DFT results

Crystal & Space group & System & Functional & Remark & Result \\
\hline
InGaZnO4 & P2/m & Al on Ga's site, Ga and Zn ordered in rows, charge 0, Cs symmetry, local vibrational mode: the only one, mainly a stretch of O-Al & DFT-r2SCAN & its lab check passed, but had no case like this; may lie within the host's longitudinal optical band & wave number within the harmonic approximation 714 cm^-1 \\
(010) 180° domain wall in orthorhombic Pca21 ZrO$_2$ & - & -3% biaxial strain ⊥ polar axis, tetragonal motif kept, polar layers shifted half a cell & r2SCAN+rVV10 & - & mean bond distance around Zr atoms in the domain interior 2.135 angstrom; mean Zr bond length at the domain wall 2.168 angstrom; mean bond length l$_{av}$ of Zr at the top of the barrier to domain-wall motion 2.212 angstrom \\
Zr5Pd9P7 & Amm2 & r2SCAN structure, axes a < c < b & HSE06 + Boltzmann transport with a constant mean free path & not checked against measurements & three-axis-averaged transverse orbital Δρ/ρ(0) at Bℓ = 100 T nm (ℓ the mean free path) 2.6 %; three-axis-averaged transverse orbital Δρ/ρ(0) at Bℓ = 1000 T nm (ℓ the mean free path) 70 %; relative resistivity change from orbital motion in a longitudinal magnetic field, averaged over three axes at Bℓ = 100 T nm 1.1 %; relative resistivity change from orbital motion in a longitudinal magnetic field, averaged over three axes at Bℓ = 1000 T nm 21 % \\
pseudomorphic Ru overlayer on Ag(100) & - & - & r2SCAN+rVV10 & - & epitaxial strain relative to bcc (100) at the same volume per atom (positive = tensile) -3.6 % \\
the gas-phase dissociation TaCl4(OiPr)⁺ → TaCl3(OiPr) + Cl⁺ & - & - & ωB97M-V//ωB97X-D3(BJ) & not checked against measurements & E$_{diss}$ at 0 K 7.19 eV \\
alpha-Al2O3 & R-3c & N on O's site, charge +2, C1 symmetry, atom: the defect's N, with 1 O and 3 Al as neighbours & RPBE at r2SCAN's lattice & - & largest wavenumber from the one-atom partial Hessian (rest of the lattice frozen) 690 cm^-1 \\
Si(100)-(2×1) surface with one NH$_2$ and one H per dimer and all NH$_2$ groups aligned on one side of the row & - & (dimethylamino)trimethylsilane adsorbed, lateral cell area: 1.18 nm² & r2SCAN+rVV10 & - & shortest distance from the molecule's N to the surface's H 2.54 angstrom \\
bare β-Si3N4(0001) & - & etch step CH3Cl(g) → CH3 (on 1 N) + Cl (on 1 Si) (CH3Cl breaking its C-Cl bond), 1.50 nm² cell & transition-state theory on HSE06-D3(BJ)//r2SCAN+rVV10 & not checked against measurements; the surface is metastable, as it has a lower form & log10 of the rate per empty site in s⁻¹ for gas-phase reactant at 1 Torr crossing the barrier at 250 °C 2.1; log10 of the rate per empty site in s⁻¹ for gas-phase reactant at 1 Torr crossing the barrier at 600 °C 1.9; log10 of the unimolecular rate constant in s⁻¹ at 25 °C, adsorbed state to transition state -5.1; log10 of the unimolecular rate constant in s⁻¹ at 250 °C, adsorbed state to transition state 2.3; log10 of the unimolecular rate constant in s⁻¹ at 600 °C, adsorbed state to transition state 6.2 \\
the gas-phase dissociative ionization e⁻ + GaH3(C2H4) → GaH2(C2H4)⁺ + H + 2 e⁻ & - & - & CCSD(T)//ωB97X-D3(BJ) & not checked against measurements & thermochemical reaction threshold ΔE(0 K) 9.57 eV \\
Y$_2$Cu$_2$In & P4/mbm, no. 127 & cell and coordinates from the r²SCAN meta-GGA & LAK + Boltzmann transport with a constant mean free path & the same calculation in r2SCAN missed its lab check & apparent carrier density 1/(e·abs(⟨R$_H$⟩)) at 295 K 4.10 ×10²² cm⁻³; Hall mobility per nm of mean free path at 295 K 1.15 cm2/V·s \\
gas-phase dissociative electron attachment e⁻ + Mo(iPrCp)2H2 → Mo(iPrCp)2H + H⁻ & - & - & PBE0-D3(BJ)//ωB97X-D3(BJ) & not checked against measurements & thermochemical reaction threshold ΔE(0 K) 2.12 eV \\
ScSi & Cmcm & 0.2 at.% excess Si & PBEsol + transition-state theory with r2SCAN vibrations & the same calculation in r2SCAN missed its lab check on diffusion in compounds; a lower path may exist & E$_a$ of the net-transport (non-tracer) diffusivity of Sc along a at 300 °C 2.51 eV; base-10 logarithm of the net-transport diffusion coefficient of scandium along [100], as distinct from its tracer value, in cm²/s at 100 °C -39.3; base-10 logarithm of the net-transport diffusion coefficient of scandium along [100], as distinct from its tracer value, in cm²/s at 300 °C -27.5; base-10 logarithm of the net-transport diffusion coefficient of scandium along [100], as distinct from its tracer value, in cm²/s at 400 °C -24.2 \\
Cl on O's site in amorphous In-Ga oxide (In:Ga = 1:2) & - & at an O site originally bonded to Ga at 1.94 Å, Ga at 1.97 Å, In at 2.19 Å, Fermi level at the conduction band minimum, against ½Cl2 and ½O2 & DD-PBE0 & a learned potential made the glass; not checked against measurements; one site in one model & formation energy at charge +1 1.73 eV \\
pristine MgO(100) & - & surface Mg atom (bonded to 5 O, and to F of the adsorbate; level with the adsorbate-free surface's top heavy atom; one of 2 alike) beside intact adsorbed CF2, adsorption density 0.71 nm⁻² & r2SCAN ΔSCF on r2SCAN+rVV10 geometries & its lab check passed, but had no case like this; at best metastable, as a reacted form is lower & Mg 2p3/2 binding energy shift relative to the substrate peak 1.06 eV; initial-state part of BE(Mg 2p3/2) − BE(substrate Mg 2p3/2) 0.74 eV; relaxation contribution to the Mg 2p3/2 chemical shift with respect to the substrate peak 0.32 eV \\
amorphous oxide of In and Zn in the atomic ratio 1:3 & - & O atom (neighbours Zn at 1.98 Å (which has 4 O), Zn at 1.99 Å (4 O), Zn at 2.06 Å (3 O), In at 2.10 Å (5 O); 2.74 Å from the defect) at an O vacancy (charge 0; the missing O was bonded to 2 In and 2 Zn; nearest metals Zn at 1.6 Å, Zn at 1.8 Å, In at 1.9 Å, In at 2.8 Å and Zn at 2.9 Å), convolved with a 1 eV broadening function, energies calibrated on the observed peak of ZnO & LAK with a full core hole on r2SCAN geometries & such values missed their lab check; a learned potential made the glass & onset energy of the oxygen K-edge NEXAFS spectrum at the 0.25 Mb level 531.59 eV; absorption-weighted mean photon energy ⟨E⟩ at the O K edge from 528 to 548 eV 538.53 eV; position of the 1st of 3 absorption peaks at the O K edge 535.6 eV; O K-edge absorption peak energy (2nd of 3 peaks) 539.0 eV; oxygen K-edge NEXAFS peak position (3rd peak out of 3) 545.1 eV \\
neutral He atom interacting with a neutral Rb atom in vacuum & - & head-on impact, CM-frame energies, lowest electronic state obtained & scalar-relativistic Hartree-Fock & not checked against measurements & turning-point distance for a collision energy of 1000 eV 0.2454 angstrom; turning-point distance for a collision energy of 3000 eV 0.1396 angstrom \\
the gas-phase dissociation SnH(NH2)2⁻ → Sn(NH2)2 + H⁻ & - & - & ωB97M-V//ωB97X-D3(BJ) & not checked against measurements & E$_{diss}$ at 0 K 2.15 eV \\
Si(001) channel with La-doped HfO$_2$/SiO$_2$ as gate dielectric & - & Si atom (bonded to 3 Si at 2.35 to 2.42 Å; 0.0 Å from the defect's centre; 0.4 Å into the Si from the Si/SiO2 interface at the channel's lower face) at a Si dangling bond (backed by three Si) (charge -1; 0.4 Å into the Si from the Si/SiO2 interface at the channel's lower face) in a stack & r2SCAN ΔSCF on HSE06 geometries & atoms' shifts narrowly missed their lab check; one small model of the interface; the frozen core made Si's shifts 12% too large in test molecules & defect-induced shift in the Si 2p binding energy of the same atom -1.46 eV \\
HfZrO$_4$ & Pc, no. 7 & C$_{O}$–Sr$_{Hf}$ center, polar orthorhombic phase, alternating Hf and Zr (001) planes, +4 charge state, 3-fold coordinated O site, C1 symmetry & RPBE at r2SCAN's lattice & the structure changed as it relaxed & average C–O bond length over 3 bonds to the defect C 1.288 angstrom \\
La–Ti co-doped polar o-phase HfO$_2$ (Pca2_1) with La on 12.5% and Ti on 6.25% of cation sites, compensated by vacancies on 3.12% of O sites & - & zero stress, single Hf$_{26}$La$_4$Ti$_2$O$_{62}$ SQS, single domain, axis 1 ∥ long axis, axis 3 ∥ P (fluorite reference) & DFT (LDA) & not checked against measurements; the polar phase is strongly distorted; uncertain, as one strain is very soft & piezoelectric strain constant d$_{31}$ 5.1 pm/V; piezoelectric strain constant d$_{32}$ -5.6 pm/V; piezoelectric strain constant d$_{15}$ 3.7 pm/V; piezoelectric strain constant d$_{24}$ 8.6 pm/V \\
zinc-blende GaAs & - & Ar$_{i}$ center & DFT-HSE06 & - & shortest Ar–Ga bond length, q = 0 2.62 angstrom \\
bare Mo(110) & - & surface Mo atom (bonded to 10 Mo, and to Cl of the adsorbate; level with the adsorbate-free surface's top heavy atom; one of 8 alike) beside the adsorbed product of the step WCl4* → WCl3* + Cl* (earlier: WCl5 dissociates at its bond to Cl), coverage 0.89 per nm² & r2SCAN on r2SCAN+rVV10 geometries & the product may have lower forms & Bader atomic charge q(Mo) in the electronic ground state 0.13 e; QTAIM charge of Mo in the presence of the core hole, including the hole's charge -0.30 e; difference between the highest and lowest initial-state Mo 3d5/2 shifts of like atoms 0.16 eV \\
In-Ga-Zn oxide (amorphous, 1:3:6 metal atomic ratio) & - & O atom (bonded to 1 Ga and 3 Zn; 3.90 Å from the defect) at interstitial H (charge +1; as a hydroxyl; nearest metals Zn at 2.5 Å, Zn at 2.5 Å, Zn at 2.5 Å, In at 2.6 Å and Zn at 3.1 Å) & HSE06 on r2SCAN geometries & such values missed their lab check; a learned potential made the glass & nuclear quadrupole coupling constant C_Q of ¹⁷O 4.02 MHz \\
bare Cu(111) & - & reaction C2F3O2* → C2F3O* + O* at a full inhibitor layer of CF3COOH (bound by CF3COOH → C2O2F3* + ½ H2; 6.1 per nm²), 1.48 nm² cell & RPBE//r2SCAN+rVV10 & r2SCAN+rVV10 missed its lab check on layers' densities and losses; other bonds change too & activation barrier 2.76 eV \\
amorphous oxide of In and Ga in the atomic ratio 2:1 & - & In atom (with a share of the trapped electrons; neighbours O at 2.17, 2.19, 2.22 and 2.29 Å; nearest metal In at 2.97 Å; 3.59 Å from the defect) at interstitial H (charge -1; as a hydroxyl; nearest metals In at 2.4 Å, In at 2.6 Å, In at 2.7 Å, In at 2.8 Å and Ga at 3.1 Å) & r2SCAN ΔSCF & not checked against measurements; a learned potential made the glass; metals trap two of the electrons, and in HSE06 such forms are almost never as stable as charge +1; without the cell's charged background, about 0.2 eV higher per unit of positive charge & indium 3d core-level binding energy minus its mean value in the film without defects -0.34 eV \\
interstitial H in amorphous In-Zn-O with an In/Zn atomic ratio of 1/5 & - & site mean & HSE06 (relaxed in HSE06) + transition-state theory with r2SCAN prefactors & a learned potential made the glass; not checked against measurements; only 9 of 24 sites gave a value; a larger cell would probably lower r2SCAN's barrier at most sites & log10(k/s⁻¹) for the lowest-barrier M–H → hydroxyl conversion at 100 °C, q = -1 -0.8; log10(k/s⁻¹) for the lowest-barrier M–H → hydroxyl conversion at 250 °C, q = -1 3.1; log10(k/s⁻¹) for the lowest-barrier M–H → hydroxyl conversion at 400 °C, q = -1 5.4 \\
amorphous SiOCN with 11% H (modelled as Si40O40N18C10H14) & - & reaction Si-O + HF → Si-F + H-O of one molecule with one Si-O bond, at one 1.63 Å bond picked as typical, with the attacked Si bonded to 2 O, 1 N and 1 C, and the leaving O to 2 Si at an angle of 126° to the bond & PBE0-D3(BJ) on r2SCAN+rVV10 geometries & the glass is a bond-switching model; the attacked bond doesn't fully break & calculated HOMO–LUMO gap of the transition-state cell at Γ 6.51 eV; calculated supercell band gap at Γ in the product state 6.31 eV \\
2H-MoSe$_2$ & P6$_3$/mmc, no. 194 & As$_{i}$ center & DFT-HSE06 & a lower state may be missing; this method missed its lab check & transition level ε(-1/0) measured from the VBM 0.45 eV; transition level ε(-1/0) measured down from the CBM 0.97 eV \\
gaseous TiFCl & - & name: chlorofluorotitanium & binary-encounter-Bethe (BEB) theory on Hartree-Fock orbitals with an ωB97M-V threshold & not checked against measurements; Hartree-Fock's electronic state may differ from DFT's & Maxwellian electron-impact ionization rate coefficient at T$_e$ = 2 eV 2.1e-16 m³/s; Maxwellian electron-impact ionization rate coefficient at T$_e$ = 3 eV 1.5e-15 m³/s; Maxwellian electron-impact ionization rate coefficient at T$_e$ = 5 eV 9.8e-15 m³/s; Maxwellian electron-impact ionization rate coefficient at T$_e$ = 10 eV 5.1e-14 m³/s \\
amorphous HfO2 with 6.7 OH per nm² & - & surface Hf atom (bonded to 6 O, and to N of the adsorbate; 1.4 Å below the adsorbate-free surface's top heavy atom) beside intact adsorbed Hf(NMe2)4, coverage 0.84 per nm² & HSE06 ΔSCF on r2SCAN+rVV10 geometries & its lab check passed, but had no case like this; one small patch, and a learned potential made the glass; at best metastable, as a reacted form is lower; a bond of the surface opens; less sure for a transition metal in a compound & Hf 4f7/2 binding energy shift relative to the substrate peak 0.64 eV \\
the aqueous cleavage of the B-O bond of [B(OH)F2-OSiH3]⁻ (a cluster model of borosilicate glass) by H3PO4 & - & 3 further explicit waters, etchant at 1 mol/L, dissociative path & B3LYP-D4/C-PCM & this method missed its lab check; rough, as its top isn't a saddle & Gibbs free energy increase at 25 °C between the two points that define the ωB97M-V barrier 50.5 kJ mol⁻¹ \\
the reaction cyclo[CCH(O)CH2CH2CCHCH2CH2]* → cyclo[CCH(O)CH2CH2CCHCH2CH]* + H* on Rh(211) & - & - & r2SCAN+rVV10//rev-vdW-DF2 & not checked against measurements; the slab's lower magnetic state isn't used & energy of reaction with all species adsorbed separately -0.56 eV \\